DFT results

1. (10-11)-oriented ilmenite sodium niobium oxide surface, 4.5 Å thin film: PBE ⟨dNN⟩ 1.939 angstrom, slab thickness between the outermost nuclei 3.892 angstrom, minimum nearest-neighbour distance 1.777 angstrom
2. InBAsBi [R3m], (11-20) surface, 6.2 Å film: PBE work function Φ 4.56 eV
3. AlIn3P2As2 [#6]: PBE ρ 4.588 g/cm3, ⟨dNN⟩ 2.532 angstrom, lattice parameter a 7.283 angstrom, lattice parameter b 4.205 angstrom, unit-cell edge length c 7.307 angstrom, cell angle beta (conventional cell) 109.4 deg
4. InGaAlN3 [P21]: rev-vdW-DF2 mean atomic volume 12.6 Å³/atom
5. Ge2Si4C [#8]: r²SCAN electronic DOS in a window of about ±0.4 eV centered on the Fermi energy 0.052 states/eV per atom
6. (110)-oriented FePt2Hg surface [#123], 4.1 Å thin film: PBE (remark: doubtful: differences from other cells or methods may come from unequal k-meshes, smearings or other settings) maximum local spin moment 3.271 Bohr magnetons
7. (11-20)-oriented w-boron nitride surface [#186], 12.8 Å thin film: r²SCAN surface formation energy 2.39 J m⁻²
8. (110)-oriented B2 AlPt surface, 10.8 Å thin film: PBE (remark: doubtful: it includes the strain energy of another functional's geometry) surface formation energy 1.06 J m⁻²
9. (010)-oriented niobia surface [#59], 6.4 Å thin film: r²SCAN electron affinity (EA) 3.74 eV; vs lab value: Nb2O5 (phase not stated): electron affinity = 4.25 eV
10. LiC [#71], Ca-for-Li substitution, (001)-oriented, in-plane biaxial strain of -1%, 1 of 32 sites doped: r²SCAN substitution energy 1.04 eV
11. Fe2NiSe3 [#11]: rev-vdW-DF2 (remark: doubtful) avg. interlayer spacing 5.456 angstrom
12. Hf2ZrTiCu4Si8 [#107]: PBE mean atomic volume 15.0 Å³/atom
13. GaAlP2 [#156], Cd-for-Ga substitution, 1-in-9 replacement: PBE+D3(BJ) (remark: doubtful) total spin magnetic moment of the cell 0.208 Bohr magnetons, maximum local spin moment 0.034 Bohr magnetons
14. Al2AsPO8 [#82], Cd-for-Al substitution, 1-in-4 replacement: PBEsol total spin magnetic moment of the cell 1 Bohr magnetons, maximum local spin moment 0.154 Bohr magnetons
15. Ta2O2F3 [#15], Nb-for-Ta substitution, 1-in-8 replacement: PBE lattice parameter a 13.11 angstrom, lattice parameter b 5.246 angstrom, unit-cell edge length c 5.759 angstrom, doped-site bond distance d_avg, averaged over the 6 nearest neighbours 2.119 angstrom, relative change in volume per atom 0.171 %
16. zinc diiodide, Se-for-I substitution in a sheet, 1-in-24 replacement: LDA calculated largest eigenvalue gap in the neighborhood of the Fermi level 2.316 eV, calculated energy gap between occupied and unoccupied states 0.368 eV
17. tetragonal WSi2 [I4/mmm], (001) surface, 11.7 Å film: PBEsol ⟨dNN⟩ 2.557 angstrom, slab thickness between the outermost nuclei 10.28 angstrom, minimum nearest-neighbour distance 2.528 angstrom
18. (010)-oriented orthorhombic molybdenum hemicarbide surface, 6.1 Å thin film: PBE work function Φ 4.18 eV; vs lab value: Mo2C (phase not stated): work function = 4.74 eV
19. ReRu3 [P63/mmc], (0001) surface, 4.3 Å film: optB88-vdW work function Φ 5.22 eV
20. PdNiGeSi [#25]: r²SCAN electronic DOS in a window of about ±0.2 eV centered on the Fermi energy 0.293 states/eV per atom, average Fermi velocity 6.475 10⁵ m/s
21. Si2CGe [R3m]: PBE electronic DOS in a window of about ±0.2 eV centered on the Fermi energy 0.221 states/eV per atom, average Fermi velocity 6.899 10⁵ m/s
22. CdHgSTe [#25], As-for-Te substitution (next to 2 Cd and 2 Hg), 1-in-8 replacement: PBE lattice parameter a 4.428 angstrom, lattice parameter b 4.398 angstrom, unit-cell edge length c 12.61 angstrom, doped-site bond distance d_avg, averaged over the 4 nearest neighbours 2.615 angstrom, relative change in volume per atom -1.556 %
23. KRb5F6 [C2/m]: PBEsol GH 14.93 GPa, isotropic Young's modulus in the Voigt–Reuss–Hill (VRH) scheme 38.31 GPa, frequency of the highest optical mode at Γ in the computed cell 243.5 cm-1, excess enthalpy over a mechanical mixture of Fm-3m KF and Fm-3m RbF 3.207 meV/atom, ν (Hill average) 0.283, longitudinal sound velocity vl (polycrystalline) 3.635 km/s
24. Se2S [#5]: PBE+D3(BJ) mean separation ⟨d⟩ between sulfur and its 2 closest neighbors 2.270 angstrom
25. ZnCdO2 [#115]: PBEsol Debye temperature derived from elastic moduli 279.6 K
26. (100)-oriented GaAlAs2 surface [#31], 6.0 Å thin film: PBEsol VBM depth below vacuum 5.23 eV
27. Ca2Zn2S3Se [P3m1], (11-20) surface, 10.4 Å film: PBE surface formation energy 0.28 J m⁻²
28. K2SbNbO6 [#25], neutral Sb-site vacancy, simulation box of 40 atoms: r²SCAN (remark: doubtful) total spin magnetic moment of the cell 5 Bohr magnetons
29. (100)-oriented t-zirconium oxide surface, 3.6 Å thin film: LDA electron affinity (EA) 2.97 eV; vs lab value: ZrO2 (phase not stated): electron affinity = 2.5 eV
30. PtInAl [#119], neutral Pt-on-In antisite, in-plane strain: +3.6% biaxial, plane: (001), cell size: 24 atoms, μi = μi(pure element): PBEsol (remark: doubtful) defect formation enthalpy ΔHf 0.67 eV
31. (11-20)-oriented dimolybdenum nitride surface [#166], 4.4 Å thin film: PBEsol work function Φ 4.06 eV; vs lab value: Mo2N (phase not stated): work function = 5.33 eV
32. orthorhombic NiGe [Pnma]: LDA electronic DOS in a window of about ±0.4 eV centered on the Fermi energy 0.299 states/eV per atom